{"formula": "MoSeTe", "sg": "P3m1, no. 156", "case": "in the MnSeTe lattice", "xc": "r2SCAN+rVV10", "B_0 [GPa]": 49}
{"formula": "Cd5OSe4", "sg": "I-4m2, no. 119", "xc": "DFT-LDA", "theoretical direct band gap [eV]": 0.305}
{"formula": "intermetallic Fe2Co2Al7", "sg": "C2/m, no. 12", "xc": "BEEF-vdW", "net magnetization [μB per atom]": 0.3}
{"formula": "NbTaLa2N4O2", "sg": "Pm, no. 6", "xc": "HSE06 hybrid DFT", "theoretical band gap [eV]": 2.1}
{"formula": "V6Zn2N", "sg": "P4/mmm", "xc": "SevenNet-0 (machine-learned potential)", "C44 [GPa]": 8.58, "Poisson's ratio (Voigt–Reuss–Hill average)": 0.432}
{"formula": "GaCaNO", "sg": "Pca21, no. 29", "xc": "r2SCAN meta-GGA", "onset of the high-absorption region (α ≥ 10/μm) [eV]": 4.312, "refractive index at a wavelength of 589 nm": 2.158, "refractive index at a wavelength of 193 nm": 2.391, "imaginary refractive index (193 nm)": 0.908}
{"formula": "SiH4", "sg": "I-43m, no. 217", "case": "-2.4% biaxial strain parallel to (111)", "xc": "DFT-LDA", "remark": "doubtful", "effective mass of electrons [mₑ]": 0.67}
{"formula": "PtPd2Tl", "sg": "P4/mmm", "case": "-0.8% biaxial strain in the (001) plane", "xc": "MS-B86bl", "theoretical band gap [eV]": 0.0}